Relaxed structures from a DFT study of these cases:
- a 2-atom Bi cluster on bare GaAs(110)
- a single Bi adatom on bare GaAs(110)
- a 3-atom Bi cluster on bare GaAs(110)
- a 4-atom Bi cluster on bare GaAs(110)
- a 5-atom Bi cluster on bare GaAs(110)
- a 6-atom Bi cluster on bare GaAs(110)

They can include metastable forms and reference structures, such as a clean host or a free molecule. Learned potentials proposed many of the starting structures, and made any amorphous part.

A slab (As30Bi3Ga30, net moment 1 μB), relaxed in rev-vdW-DF2 with the first 24 atoms held:
63
Lattice="11.9803 0 0 0 11.2952 0 0 0 27" pbc="T T F"
As 1.997 1.584 2
As 5.99 1.584 2
As 9.984 1.584 2
As 1.997 7.231 2
As 5.99 7.231 2
As 9.984 7.231 2
Ga 0 0.396 2.671
Ga 3.993 0.396 2.671
Ga 7.987 0.396 2.671
Ga 0 6.044 2.671
Ga 3.993 6.044 2.671
Ga 7.987 6.044 2.671
Ga 1.997 2.787 4.159
Ga 5.99 2.787 4.159
Ga 9.984 2.787 4.159
As 0 4.21 4.238
As 3.993 4.21 4.238
As 7.987 4.21 4.238
Ga 1.997 8.434 4.159
Ga 5.99 8.434 4.159
Ga 9.984 8.434 4.159
As 0 9.858 4.238
As 3.993 9.858 4.238
As 7.987 9.858 4.238
As 1.994 1.397 6.237
As 6.012 1.439 6.265
As 9.943 1.419 6.268
Ga 8 5.63 6.292
Ga 11.97 5.637 6.297
Ga 4.007 5.666 6.263
As 1.99 7.105 6.28
As 6.01 7.095 6.285
As 9.99 7.108 6.289
Ga 7.966 11.235 6.295
Ga 4.026 11.29 6.257
Ga 11.949 11.29 6.269
Ga 2.013 2.839 8.232
Ga 5.981 2.796 8.348
As 4.004 4.247 8.251
As 7.985 4.242 8.349
As 11.953 4.208 8.3
Ga 2.007 8.528 8.345
As 7.964 9.82 8.344
As 4.063 9.853 8.28
As 11.965 9.923 8.342
Ga 9.977 2.772 8.352
Ga 5.979 8.284 8.497
Ga 9.982 8.385 8.453
Ga 4.191 0.35 9.894
Ga 8.019 0.381 9.928
Ga 11.89 0.442 9.991
Ga 7.939 6.053 10.04
As 1.953 6.951 10.201
Ga 11.835 5.626 10.324
As 2.119 1.551 10.406
Ga 3.958 5.475 10.389
As 6.059 1.675 10.625
As 9.982 7.245 10.636
As 9.951 1.702 10.658
As 5.849 7.11 10.707
Bi 3.078 3.499 12.245
Bi 1.438 7.568 12.81
Bi 0.378 4.719 12.895

A slab (As30Bi3Ga30, net moment 1 μB), relaxed in PBEsol with the first 24 atoms held:
63
Lattice="11.9803 0 0 0 11.2952 0 0 0 27" pbc="T T F"
As 1.997 1.584 2
As 5.99 1.584 2
As 9.984 1.584 2
As 1.997 7.231 2
As 5.99 7.231 2
As 9.984 7.231 2
Ga 0 0.396 2.671
Ga 3.993 0.396 2.671
Ga 7.987 0.396 2.671
Ga 0 6.044 2.671
Ga 3.993 6.044 2.671
Ga 7.987 6.044 2.671
Ga 1.997 2.787 4.159
Ga 5.99 2.787 4.159
Ga 9.984 2.787 4.159
As 0 4.21 4.238
As 3.993 4.21 4.238
As 7.987 4.21 4.238
Ga 1.997 8.434 4.159
Ga 5.99 8.434 4.159
Ga 9.984 8.434 4.159
As 0 9.858 4.238
As 3.993 9.858 4.238
As 7.987 9.858 4.238
Ga 3.984 0.015 6.242
Ga 8.003 0.037 6.219
As 10.005 1.447 6.247
As 5.987 1.456 6.242
Ga 8.019 5.644 6.224
Ga 3.962 5.652 6.229
As 5.992 7.03 6.191
As 1.952 7.052 6.222
As 10.002 7.079 6.23
Ga 0.014 -0.001 6.253
As 2.003 1.463 6.256
Ga 11.956 5.593 6.262
Ga 6.014 8.498 8.132
As 8.043 4.197 8.223
As 3.966 9.821 8.17
As 7.994 9.901 8.17
Ga 5.988 2.883 8.277
As 11.956 4.171 8.287
As 3.981 4.28 8.276
Ga 1.978 8.428 8.256
Ga 9.972 8.468 8.268
As 11.979 9.889 8.274
Ga 9.97 2.655 8.418
Ga 2 2.761 8.384
Ga 8.177 6.033 9.752
Ga 0.023 6.064 9.789
Ga 3.908 6.136 9.84
Ga 11.944 0.436 9.899
As 5.938 1.288 10.093
Ga 3.866 11.233 10.144
As 6.112 7.219 10.272
Ga 7.952 11.141 10.277
As 2.04 1.548 10.507
As 1.962 7.349 10.517
As 10.041 7.324 10.495
As 9.856 1.447 10.578
Bi 7.055 9.156 12.077
Bi 5.074 1.902 12.579
Bi 4.33 10.291 12.679

A slab (As30Bi3Ga30, net moment 1 μB), relaxed in rev-vdW-DF2 with the first 24 atoms held:
63
Lattice="11.9803 0 0 0 11.2952 0 0 0 27" pbc="T T F"
As 1.997 1.584 2
As 5.99 1.584 2
As 9.984 1.584 2
As 1.997 7.231 2
As 5.99 7.231 2
As 9.984 7.231 2
Ga 0 0.396 2.671
Ga 3.993 0.396 2.671
Ga 7.987 0.396 2.671
Ga 0 6.044 2.671
Ga 3.993 6.044 2.671
Ga 7.987 6.044 2.671
Ga 1.997 2.787 4.159
Ga 5.99 2.787 4.159
Ga 9.984 2.787 4.159
As 0 4.21 4.238
As 3.993 4.21 4.238
As 7.987 4.21 4.238
Ga 1.997 8.434 4.159
Ga 5.99 8.434 4.159
Ga 9.984 8.434 4.159
As 0 9.858 4.238
As 3.993 9.858 4.238
As 7.987 9.858 4.238
As 5.994 1.429 6.243
As 1.991 1.445 6.285
As 9.986 1.446 6.279
Ga 8 5.645 6.272
Ga 11.978 5.614 6.282
Ga 3.981 5.651 6.27
As 1.977 7.087 6.272
As 5.991 7.087 6.28
As 9.999 7.086 6.271
Ga 3.984 11.287 6.271
Ga 8.003 11.278 6.282
Ga 11.975 11.275 6.288
Ga 5.999 2.846 8.275
As 3.984 4.247 8.31
As 8.021 4.231 8.309
As 11.953 4.195 8.319
As 3.987 9.825 8.279
As 8.009 9.903 8.313
As 11.967 9.875 8.337
Ga 9.968 2.696 8.447
Ga 1.993 2.778 8.406
Ga 1.972 8.406 8.39
Ga 6.045 8.434 8.387
Ga 9.962 8.414 8.383
Ga 3.852 0.322 9.913
Ga 0.007 6.03 9.931
Ga 11.942 0.408 9.985
Ga 8.014 6.025 9.968
Ga 3.981 6.057 9.961
As 6.054 1.347 10.232
Ga 8.122 11.207 10.421
As 1.985 7.278 10.634
As 6.013 7.274 10.622
As 10.001 7.269 10.628
As 1.974 1.639 10.655
As 9.941 1.595 10.669
Bi 5.857 2.814 12.502
Bi 7.584 9.643 12.603
Bi 6.412 0.491 14.192

A slab (As30Bi4Ga30), relaxed in r2SCAN+rVV10 with the first 24 atoms held:
64
Lattice="11.9803 0 0 0 11.2952 0 0 0 27" pbc="T T F"
As 1.997 1.584 2
As 5.99 1.584 2
As 9.984 1.584 2
As 1.997 7.231 2
As 5.99 7.231 2
As 9.984 7.231 2
Ga 0 0.396 2.671
Ga 3.993 0.396 2.671
Ga 7.987 0.396 2.671
Ga 0 6.044 2.671
Ga 3.993 6.044 2.671
Ga 7.987 6.044 2.671
Ga 1.997 2.787 4.159
Ga 5.99 2.787 4.159
Ga 9.984 2.787 4.159
As 0 4.21 4.238
As 3.993 4.21 4.238
As 7.987 4.21 4.238
Ga 1.997 8.434 4.159
Ga 5.99 8.434 4.159
Ga 9.984 8.434 4.159
As 0 9.858 4.238
As 3.993 9.858 4.238
As 7.987 9.858 4.238
As 2.001 1.42 6.211
As 5.998 1.418 6.231
As 9.984 1.425 6.233
Ga 7.994 5.625 6.241
Ga 4.016 5.664 6.217
Ga 11.959 5.67 6.21
As 2 7.07 6.227
As 6.015 7.08 6.228
As 9.967 7.089 6.227
Ga 7.994 11.279 6.244
Ga 11.974 11.287 6.244
Ga 4.003 11.279 6.262
Ga 1.983 2.938 8.143
As 4.04 4.224 8.202
As 8.005 4.191 8.24
As 11.92 4.232 8.193
As 3.996 9.82 8.249
As 0 9.885 8.228
Ga 9.986 2.712 8.343
Ga 6.012 2.751 8.308
Ga 1.967 8.433 8.287
Ga 6.002 8.429 8.299
Ga 10.004 8.453 8.286
As 7.992 9.869 8.258
Ga 8.009 0.409 9.849
Ga 4.022 6.038 9.779
Ga 7.988 6.038 9.795
Ga 11.946 6.037 9.776
Ga 4.039 0.208 9.993
As 1.936 1.417 10.009
Ga 11.905 11.293 10.24
As 1.989 7.173 10.436
As 5.991 1.58 10.478
As 10.015 1.555 10.51
As 5.997 7.233 10.475
As 9.979 7.249 10.46
Bi 0.597 9.698 12.362
Bi 2.739 2.288 12.453
Bi 3.487 10.626 12.91
Bi 1.101 0.627 14.291

A slab (As30Bi4Ga30), relaxed in r2SCAN+rVV10 with the first 24 atoms held:
64
Lattice="11.9803 0 0 0 11.2952 0 0 0 27" pbc="T T F"
As 1.997 1.584 2
As 5.99 1.584 2
As 9.984 1.584 2
As 1.997 7.231 2
As 5.99 7.231 2
As 9.984 7.231 2
Ga 0 0.396 2.671
Ga 3.993 0.396 2.671
Ga 7.987 0.396 2.671
Ga 0 6.044 2.671
Ga 3.993 6.044 2.671
Ga 7.987 6.044 2.671
Ga 1.997 2.787 4.159
Ga 5.99 2.787 4.159
Ga 9.984 2.787 4.159
As 0 4.21 4.238
As 3.993 4.21 4.238
As 7.987 4.21 4.238
Ga 1.997 8.434 4.159
Ga 5.99 8.434 4.159
Ga 9.984 8.434 4.159
As 0 9.858 4.238
As 3.993 9.858 4.238
As 7.987 9.858 4.238
As 1.996 1.428 6.22
As 5.991 1.409 6.198
Ga 11.943 5.646 6.231
Ga 4.013 5.684 6.205
As 1.984 7.044 6.197
As 6.033 7.066 6.228
As 9.961 7.09 6.235
Ga 11.976 11.293 6.237
As 9.986 1.433 6.253
Ga 8.012 5.607 6.255
Ga 3.99 11.277 6.256
Ga 8 11.282 6.255
Ga 2.004 2.898 8.196
Ga 5.939 2.868 8.153
As 11.94 4.228 8.246
As 3.976 4.319 8.198
Ga 2.004 8.405 8.225
As 0.02 9.84 8.175
As 4.014 9.798 8.2
As 8.016 4.181 8.28
Ga 5.98 8.37 8.319
Ga 9.985 8.474 8.287
As 7.95 9.894 8.292
Ga 10.013 2.684 8.394
Ga 7.977 6.056 9.827
Ga 11.9 6.058 9.819
Ga 8.103 0.417 9.929
As 1.982 1.326 10.029
As 5.88 1.499 10.184
Ga 3.967 11.211 10.165
Ga 4.287 5.516 10.315
Ga 0.039 11.101 10.255
As 2.035 7.112 10.357
As 6.005 7.25 10.512
As 9.957 7.284 10.477
As 10.144 1.463 10.579
Bi 5.121 3.395 12.077
Bi 0.966 9.12 12.092
Bi 2.454 2.024 12.615
Bi 3.6 10.478 12.753

A slab (As30Bi4Ga30), relaxed in r2SCAN+rVV10 with the first 24 atoms held:
64
Lattice="11.9803 0 0 0 11.2952 0 0 0 27" pbc="T T F"
As 1.997 1.584 2
As 5.99 1.584 2
As 9.984 1.584 2
As 1.997 7.231 2
As 5.99 7.231 2
As 9.984 7.231 2
Ga 0 0.396 2.671
Ga 3.993 0.396 2.671
Ga 7.987 0.396 2.671
Ga 0 6.044 2.671
Ga 3.993 6.044 2.671
Ga 7.987 6.044 2.671
Ga 1.997 2.787 4.159
Ga 5.99 2.787 4.159
Ga 9.984 2.787 4.159
As 0 4.21 4.238
As 3.993 4.21 4.238
As 7.987 4.21 4.238
Ga 1.997 8.434 4.159
Ga 5.99 8.434 4.159
Ga 9.984 8.434 4.159
As 0 9.858 4.238
As 3.993 9.858 4.238
As 7.987 9.858 4.238
As 5.996 1.392 6.149
As 1.989 1.401 6.225
Ga 3.942 5.706 6.188
Ga 8.042 5.67 6.208
As 6.005 7.049 6.207
As 1.942 7.102 6.243
Ga 3.986 11.276 6.245
As 9.976 1.415 6.256
Ga 11.964 5.599 6.278
As 10.009 7.114 6.252
Ga 7.999 11.256 6.286
Ga 11.964 11.272 6.256
Ga 5.987 2.965 7.988
As 3.954 4.265 8.142
As 8.048 4.227 8.184
Ga 6.023 8.41 8.247
As 4.027 9.824 8.197
Ga 2.037 2.754 8.273
As 11.962 4.118 8.296
Ga 2.021 8.426 8.341
Ga 9.935 8.482 8.334
As 0.003 9.869 8.289
As 7.945 9.927 8.343
Ga 9.945 2.655 8.403
Ga 0.008 6.014 9.8
Ga 8.02 6.035 9.777
As 5.944 1.616 9.92
Ga 3.994 5.946 9.868
Ga 11.818 0.32 9.972
Ga 4.242 11.159 10.219
As 2.138 1.228 10.277
Ga 7.783 0.03 10.448
As 6.002 7.192 10.419
As 2.006 7.189 10.494
As 10 7.22 10.471
As 9.849 1.513 10.633
Bi 5.59 3.451 11.859
Bi 5.793 10.108 12.227
Bi 2.666 2.79 12.457
Bi 4.915 1.291 13.84

A slab (As30Bi4Ga30), relaxed in PBEsol with the first 24 atoms held:
64
Lattice="11.9803 0 0 0 11.2952 0 0 0 27" pbc="T T F"
As 1.997 1.584 2
As 5.99 1.584 2
As 9.984 1.584 2
As 1.997 7.231 2
As 5.99 7.231 2
As 9.984 7.231 2
Ga 0 0.396 2.671
Ga 3.993 0.396 2.671
Ga 7.987 0.396 2.671
Ga 0 6.044 2.671
Ga 3.993 6.044 2.671
Ga 7.987 6.044 2.671
Ga 1.997 2.787 4.159
Ga 5.99 2.787 4.159
Ga 9.984 2.787 4.159
As 0 4.21 4.238
As 3.993 4.21 4.238
As 7.987 4.21 4.238
Ga 1.997 8.434 4.159
Ga 5.99 8.434 4.159
Ga 9.984 8.434 4.159
As 0 9.858 4.238
As 3.993 9.858 4.238
As 7.987 9.858 4.238
Ga 11.974 0.002 6.238
As 1.996 1.432 6.226
As 5.991 1.413 6.203
Ga 11.94 5.649 6.234
Ga 4.014 5.687 6.207
As 1.983 7.045 6.2
As 6.036 7.071 6.231
As 9.959 7.098 6.241
As 9.985 1.439 6.257
Ga 8.014 5.609 6.26
Ga 3.99 11.279 6.26
Ga 8 11.285 6.258
Ga 2.003 2.896 8.209
Ga 5.939 2.866 8.166
As 11.938 4.228 8.248
As 3.975 4.323 8.206
Ga 2.002 8.399 8.235
As 0.022 9.843 8.18
As 4.016 9.794 8.204
As 8.016 4.184 8.289
Ga 5.983 8.362 8.332
Ga 9.985 8.474 8.299
As 7.947 9.896 8.298
Ga 10.011 2.679 8.407
Ga 7.982 6.069 9.829
Ga 11.897 6.071 9.812
Ga 8.108 0.429 9.929
As 1.978 1.318 10.039
As 5.873 1.496 10.197
Ga 3.964 11.202 10.175
Ga 4.291 5.519 10.326
Ga 0.03 11.098 10.265
As 2.044 7.108 10.367
As 6.006 7.26 10.535
As 9.96 7.305 10.499
As 10.151 1.474 10.598
Bi 5.112 3.389 12.08
Bi 0.96 9.106 12.084
Bi 2.457 2.013 12.623
Bi 3.579 10.47 12.768

A slab (As30Bi4Ga30), relaxed in rev-vdW-DF2 with the first 24 atoms held:
64
Lattice="11.9803 0 0 0 11.2952 0 0 0 27" pbc="T T F"
As 1.997 1.584 2
As 5.99 1.584 2
As 9.984 1.584 2
As 1.997 7.231 2
As 5.99 7.231 2
As 9.984 7.231 2
Ga 0 0.396 2.671
Ga 3.993 0.396 2.671
Ga 7.987 0.396 2.671
Ga 0 6.044 2.671
Ga 3.993 6.044 2.671
Ga 7.987 6.044 2.671
Ga 1.997 2.787 4.159
Ga 5.99 2.787 4.159
Ga 9.984 2.787 4.159
As 0 4.21 4.238
As 3.993 4.21 4.238
As 7.987 4.21 4.238
Ga 1.997 8.434 4.159
Ga 5.99 8.434 4.159
Ga 9.984 8.434 4.159
As 0 9.858 4.238
As 3.993 9.858 4.238
As 7.987 9.858 4.238
As 5.99 1.418 6.241
Ga 4.015 5.675 6.249
As 1.981 7.052 6.241
As 1.996 1.44 6.265
As 9.984 1.444 6.298
Ga 8.015 5.596 6.298
Ga 11.939 5.637 6.271
As 6.038 7.076 6.271
As 9.96 7.104 6.279
Ga 3.988 11.266 6.3
Ga 8 11.272 6.298
Ga 11.975 11.283 6.281
Ga 5.933 2.858 8.241
Ga 2.008 2.89 8.289
As 11.932 4.229 8.317
As 3.976 4.343 8.298
Ga 1.997 8.384 8.32
As 4.013 9.798 8.285
As 0.02 9.854 8.27
As 8.017 4.189 8.362
Ga 5.982 8.35 8.412
Ga 9.988 8.458 8.381
As 7.95 9.899 8.371
Ga 10.008 2.661 8.493
Ga 11.892 6.04 9.953
Ga 7.974 6.054 9.967
Ga 8.115 0.403 10.073
As 1.978 1.323 10.164
As 5.875 1.495 10.309
Ga 3.962 11.178 10.307
Ga 0.024 11.08 10.406
Ga 4.303 5.51 10.471
As 2.047 7.1 10.492
As 9.957 7.313 10.632
As 10.156 1.492 10.741
As 6.003 7.294 10.666
Bi 5.146 3.388 12.24
Bi 0.945 9.084 12.25
Bi 2.445 2.035 12.777
Bi 3.592 10.461 12.928

A slab (As30Bi4Ga30), relaxed in PBEsol with the first 24 atoms held:
64
Lattice="11.9803 0 0 0 11.2952 0 0 0 27" pbc="T T F"
As 1.997 1.584 2
As 5.99 1.584 2
As 9.984 1.584 2
As 1.997 7.231 2
As 5.99 7.231 2
As 9.984 7.231 2
Ga 0 0.396 2.671
Ga 3.993 0.396 2.671
Ga 7.987 0.396 2.671
Ga 0 6.044 2.671
Ga 3.993 6.044 2.671
Ga 7.987 6.044 2.671
Ga 1.997 2.787 4.159
Ga 5.99 2.787 4.159
Ga 9.984 2.787 4.159
As 0 4.21 4.238
As 3.993 4.21 4.238
As 7.987 4.21 4.238
Ga 1.997 8.434 4.159
Ga 5.99 8.434 4.159
Ga 9.984 8.434 4.159
As 0 9.858 4.238
As 3.993 9.858 4.238
As 7.987 9.858 4.238
As 6.002 1.392 6.15
As 1.993 1.407 6.229
Ga 3.942 5.714 6.189
Ga 8.049 5.677 6.209
As 1.94 7.107 6.246
As 6.009 7.052 6.214
Ga 3.989 11.278 6.246
As 9.981 1.422 6.259
Ga 11.965 5.599 6.282
As 10.016 7.123 6.257
Ga 8.006 11.256 6.287
Ga 11.969 11.275 6.26
Ga 5.993 2.98 7.979
As 8.054 4.24 8.194
As 3.958 4.277 8.151
As 4.031 9.817 8.197
Ga 2.042 2.758 8.283
As 11.964 4.121 8.303
Ga 6.028 8.397 8.268
Ga 9.938 8.48 8.346
As 0.011 9.864 8.291
As 7.945 9.928 8.348
Ga 9.948 2.656 8.411
Ga 2.027 8.411 8.357
Ga 0.013 6.027 9.8
Ga 8.022 6.057 9.789
As 5.947 1.625 9.916
Ga 4.001 5.933 9.911
Ga 11.817 0.332 9.961
Ga 4.248 11.164 10.214
As 2.146 1.231 10.286
Ga 7.793 0.042 10.441
As 2.011 7.196 10.522
As 6.002 7.216 10.468
As 10.009 7.237 10.492
As 9.85 1.525 10.642
Bi 5.587 3.482 11.83
Bi 5.819 10.117 12.195
Bi 2.69 2.789 12.46
Bi 4.948 1.297 13.804

A slab (As30Bi4Ga30), relaxed in rev-vdW-DF2 with the first 24 atoms held:
64
Lattice="11.9803 0 0 0 11.2952 0 0 0 27" pbc="T T F"
As 1.997 1.584 2
As 5.99 1.584 2
As 9.984 1.584 2
As 1.997 7.231 2
As 5.99 7.231 2
As 9.984 7.231 2
Ga 0 0.396 2.671
Ga 3.993 0.396 2.671
Ga 7.987 0.396 2.671
Ga 0 6.044 2.671
Ga 3.993 6.044 2.671
Ga 7.987 6.044 2.671
Ga 1.997 2.787 4.159
Ga 5.99 2.787 4.159
Ga 9.984 2.787 4.159
As 0 4.21 4.238
As 3.993 4.21 4.238
As 7.987 4.21 4.238
Ga 1.997 8.434 4.159
Ga 5.99 8.434 4.159
Ga 9.984 8.434 4.159
As 0 9.858 4.238
As 3.993 9.858 4.238
As 7.987 9.858 4.238
As 6.001 1.398 6.188
Ga 3.941 5.703 6.226
Ga 8.05 5.665 6.245
As 1.992 1.412 6.268
As 9.979 1.427 6.302
Ga 11.964 5.59 6.32
As 1.94 7.115 6.288
As 6.01 7.058 6.251
As 10.016 7.13 6.298
Ga 8.005 11.241 6.332
Ga 3.989 11.264 6.288
Ga 11.967 11.263 6.298
Ga 5.991 2.957 8.069
As 3.956 4.281 8.22
As 8.057 4.24 8.258
Ga 6.033 8.382 8.345
As 4.034 9.821 8.279
Ga 2.041 2.743 8.361
As 11.962 4.128 8.377
Ga 2.024 8.404 8.44
Ga 9.934 8.465 8.432
As 0.006 9.871 8.366
As 7.946 9.937 8.436
Ga 9.947 2.638 8.498
Ga 0.011 6.015 9.939
Ga 8.028 6.028 9.918
As 5.951 1.624 10.044
Ga 3.99 5.925 10.022
Ga 11.813 0.308 10.108
Ga 4.248 11.139 10.347
As 2.148 1.233 10.411
Ga 7.797 0.018 10.597
As 6.003 7.209 10.581
As 10.003 7.252 10.635
As 2.01 7.219 10.658
As 9.849 1.547 10.786
Bi 5.618 3.488 11.996
Bi 5.795 10.091 12.381
Bi 2.673 2.816 12.603
Bi 4.937 1.309 14.002

A slab (As30Bi5Ga30, net moment 1 μB), relaxed in r2SCAN+rVV10 with the first 24 atoms held:
65
Lattice="11.9803 0 0 0 11.2952 0 0 0 27" pbc="T T F"
As 1.997 1.584 2
As 5.99 1.584 2
As 9.984 1.584 2
As 1.997 7.231 2
As 5.99 7.231 2
As 9.984 7.231 2
Ga 0 0.396 2.671
Ga 3.993 0.396 2.671
Ga 7.987 0.396 2.671
Ga 0 6.044 2.671
Ga 3.993 6.044 2.671
Ga 7.987 6.044 2.671
Ga 1.997 2.787 4.159
Ga 5.99 2.787 4.159
Ga 9.984 2.787 4.159
As 0 4.21 4.238
As 3.993 4.21 4.238
As 7.987 4.21 4.238
Ga 1.997 8.434 4.159
Ga 5.99 8.434 4.159
Ga 9.984 8.434 4.159
As 0 9.858 4.238
As 3.993 9.858 4.238
As 7.987 9.858 4.238
As 2.012 1.396 6.175
As 5.993 1.423 6.243
As 9.985 1.392 6.198
Ga 7.975 5.635 6.246
Ga 4.022 5.652 6.228
Ga 11.97 5.69 6.204
As 2.019 7.074 6.232
As 6.001 7.101 6.245
As 9.96 7.09 6.239
Ga 0.01 11.27 6.25
Ga 4.014 11.263 6.266
Ga 7.976 11.272 6.251
Ga 1.991 2.854 8.118
Ga 10 2.816 8.181
As 4.017 4.213 8.223
As 7.967 4.182 8.245
As 11.972 4.237 8.16
As 0.025 9.825 8.214
Ga 2.041 8.428 8.298
Ga 10.012 8.413 8.332
Ga 5.943 8.471 8.318
As 3.979 9.938 8.308
As 7.992 9.857 8.276
Ga 5.974 2.718 8.35
Ga 4.017 6.034 9.805
Ga 7.99 6.035 9.798
Ga 7.83 0.364 9.892
Ga 11.971 5.917 9.892
As 1.975 1.444 10.063
As 10.072 1.339 10.161
Ga 0.098 11.182 10.224
Ga 4.008 0.023 10.397
As 2.002 7.187 10.466
As 5.997 7.231 10.475
As 9.992 7.195 10.495
As 5.923 1.605 10.562
Bi 1.544 3.277 12.001
Bi 10.459 3.099 12.202
Bi 3.387 9.673 12.484
Bi 0.378 9.983 12.614
Bi 0.253 1.387 13.965

A slab (As30Bi5Ga30, net moment 1 μB), relaxed in r2SCAN+rVV10 with the first 24 atoms held:
65
Lattice="11.9803 0 0 0 11.2952 0 0 0 27" pbc="T T F"
As 1.997 1.584 2
As 5.99 1.584 2
As 9.984 1.584 2
As 1.997 7.231 2
As 5.99 7.231 2
As 9.984 7.231 2
Ga 0 0.396 2.671
Ga 3.993 0.396 2.671
Ga 7.987 0.396 2.671
Ga 0 6.044 2.671
Ga 3.993 6.044 2.671
Ga 7.987 6.044 2.671
Ga 1.997 2.787 4.159
Ga 5.99 2.787 4.159
Ga 9.984 2.787 4.159
As 0 4.21 4.238
As 3.993 4.21 4.238
As 7.987 4.21 4.238
Ga 1.997 8.434 4.159
Ga 5.99 8.434 4.159
Ga 9.984 8.434 4.159
As 0 9.858 4.238
As 3.993 9.858 4.238
As 7.987 9.858 4.238
Ga 8.008 0.013 6.228
As 2.005 1.413 6.204
As 5.995 1.436 6.223
As 9.994 1.442 6.247
Ga 8.005 5.647 6.227
Ga 11.963 5.622 6.239
Ga 3.969 5.654 6.243
As 1.97 7.065 6.23
As 5.982 7.051 6.208
As 9.992 7.063 6.213
Ga 11.973 11.281 6.245
Ga 3.999 11.281 6.264
Ga 2.027 2.871 8.171
Ga 5.976 2.93 8.183
As 8.029 4.242 8.249
As 11.95 4.194 8.24
Ga 5.993 8.485 8.19
As 0.005 9.799 8.215
As 8.01 9.841 8.15
As 4 4.335 8.295
Ga 2.026 8.359 8.326
Ga 9.976 8.392 8.277
As 3.953 9.858 8.254
Ga 9.957 2.697 8.386
Ga 11.763 0.288 9.802
Ga 8.144 6.067 9.825
Ga 0.123 5.925 9.94
As 6.004 1.353 9.998
As 1.921 1.405 10.156
Ga 7.933 11.127 10.204
As 6.072 7.23 10.314
Ga 4.008 11.277 10.256
Ga 3.943 5.731 10.361
As 10.107 7.235 10.495
As 2.04 7.276 10.524
As 9.826 1.44 10.552
Bi 1.215 3.38 11.885
Bi 7.072 9.193 12.1
Bi 5.91 2.022 12.628
Bi 3.908 4.31 12.744
Bi 4.463 10.593 12.838

A slab (As30Bi5Ga30, net moment 1 μB), relaxed in r2SCAN+rVV10 with the first 24 atoms held:
65
Lattice="11.9803 0 0 0 11.2952 0 0 0 27" pbc="T T F"
As 1.997 1.584 2
As 5.99 1.584 2
As 9.984 1.584 2
As 1.997 7.231 2
As 5.99 7.231 2
As 9.984 7.231 2
Ga 0 0.396 2.671
Ga 3.993 0.396 2.671
Ga 7.987 0.396 2.671
Ga 0 6.044 2.671
Ga 3.993 6.044 2.671
Ga 7.987 6.044 2.671
Ga 1.997 2.787 4.159
Ga 5.99 2.787 4.159
Ga 9.984 2.787 4.159
As 0 4.21 4.238
As 3.993 4.21 4.238
As 7.987 4.21 4.238
Ga 1.997 8.434 4.159
Ga 5.99 8.434 4.159
Ga 9.984 8.434 4.159
As 0 9.858 4.238
As 3.993 9.858 4.238
As 7.987 9.858 4.238
Ga 0.016 0.037 6.202
Ga 7.947 0 6.241
As 2.024 1.436 6.226
As 9.962 1.404 6.203
Ga 0.006 5.643 6.225
As 2.025 7.034 6.187
As 9.979 7.054 6.191
As 5.961 1.447 6.255
Ga 4.036 5.629 6.254
Ga 7.989 5.605 6.278
As 6.018 7.082 6.253
Ga 3.989 11.263 6.26
Ga 10.005 8.513 8.15
As 0.013 9.903 8.149
As 0.009 4.185 8.162
Ga 1.928 8.42 8.183
Ga 10.023 2.745 8.25
Ga 1.99 2.762 8.307
Ga 6.012 2.832 8.318
As 8.02 4.216 8.295
As 3.969 4.262 8.301
Ga 5.987 8.404 8.347
As 3.973 9.832 8.281
As 7.979 9.883 8.259
Ga 4.037 0.415 9.827
Ga 8.009 0.405 9.884
Ga 4.005 6.096 9.933
As 9.901 7.004 10.044
Ga 11.771 5.444 10.224
Ga 0.347 11.142 10.217
As 10.234 1.329 10.307
Ga 7.837 5.67 10.297
As 1.733 7.053 10.264
As 2.044 1.603 10.465
As 6.028 1.622 10.499
As 5.981 7.285 10.539
Bi 1.063 9.097 12.053
Bi 11.171 3.543 12.164
Bi 10.077 8.474 12.281
Bi 8.228 4.191 12.565
Bi 10.151 5.979 13.982

A slab (As30Bi5Ga30, net moment 1 μB), relaxed in r2SCAN+rVV10 with the first 24 atoms held:
65
Lattice="11.9803 0 0 0 11.2952 0 0 0 27" pbc="T T F"
As 1.997 1.584 2
As 5.99 1.584 2
As 9.984 1.584 2
As 1.997 7.231 2
As 5.99 7.231 2
As 9.984 7.231 2
Ga 0 0.396 2.671
Ga 3.993 0.396 2.671
Ga 7.987 0.396 2.671
Ga 0 6.044 2.671
Ga 3.993 6.044 2.671
Ga 7.987 6.044 2.671
Ga 1.997 2.787 4.159
Ga 5.99 2.787 4.159
Ga 9.984 2.787 4.159
As 0 4.21 4.238
As 3.993 4.21 4.238
As 7.987 4.21 4.238
Ga 1.997 8.434 4.159
Ga 5.99 8.434 4.159
Ga 9.984 8.434 4.159
As 0 9.858 4.238
As 3.993 9.858 4.238
As 7.987 9.858 4.238
Ga 4.007 0.037 6.204
Ga 11.936 0 6.242
As 1.971 1.402 6.202
As 6.013 1.439 6.227
Ga 3.996 5.644 6.226
As 6.014 7.036 6.19
As 1.988 7.054 6.191
As 9.949 1.447 6.255
Ga 8.025 5.628 6.256
Ga 11.978 5.607 6.275
As 10.006 7.082 6.254
Ga 7.979 11.265 6.258
Ga 2.013 8.514 8.147
Ga 2.034 2.749 8.245
As 4.004 4.185 8.164
Ga 5.916 8.419 8.189
As 4.003 9.902 8.152
Ga 5.983 2.76 8.311
Ga 10.003 2.83 8.319
As 0.029 4.217 8.29
As 7.961 4.262 8.306
Ga 9.98 8.409 8.347
As 7.965 9.83 8.276
As 11.971 9.892 8.265
Ga 8.037 0.41 9.822
Ga 0.025 0.411 9.893
Ga 7.993 6.099 9.935
As 1.908 7.002 10.038
Ga 3.779 5.441 10.229
Ga 4.346 11.137 10.223
As 2.255 1.332 10.304
Ga 11.82 5.673 10.287
As 5.72 7.053 10.272
As 6.046 1.595 10.465
As 10.021 1.624 10.504
As 9.969 7.289 10.541
Bi 5.036 9.093 12.068
Bi 3.161 3.524 12.158
Bi 2.065 8.488 12.265
Bi 0.223 4.186 12.552
Bi 2.119 5.995 13.973
